First-principles data

With PBEsol, we obtain for the (101) surface plane of Ni4Pd (#139) (10.1 Å thick layer) a magnetic moment of 0.61 Bohr magnetons per atom.
With HSE06, we obtain for neutral Sn on the Pb site (Sn_Pb) (site 1 of 2) in SnPb3S4 (#31) (32-atom supercell, elemental reference states) an energy of formation of 0.37 eV.
With r²SCAN, we obtain for the (110) surface of RhAuCu2 (P4/mmm) (5.8 Å film) a density of states N(E) averaged over approximately E_F ± 0.2 eV of 1.092 states/eV per atom.
Calculations on Zn6AgCu5Sr6 (#174) with r2SCAN+D3(BJ) (remark: doubtful: the cell and its end members may not have kept one structure) yield a formation energy referenced to the P-62m phases of SrAgZn and SrCuZn of -1.103 meV per atom.
With r²SCAN, we obtain for Ti6N5 (#12) a density of states N(E) averaged over approximately E_F ± 0.4 eV of 0.405 states/eV per atom.
Calculations on a (10-11)-oriented slab of Pt2B (approximately 10 Å thick, with Ni on the outermost Pt sites) with WC yield a work function of 5.36 eV.
Calculations on an Au-on-Ag substitution (Au_Ag) (14-fold site) in Ag3PdLa4 (#123) (site fraction 1/12) with PBEsol yield a density of states N(E) averaged over approximately E_F ± 0.4 eV of 0.999 states/eV per atom.
Calculations on the (101) surface plane of Ag4RuY5 (#123) (10.3 Å thick layer) with r²SCAN yield a density of states N(E) averaged over approximately E_F ± 0.2 eV of 0.696 states/eV per atom.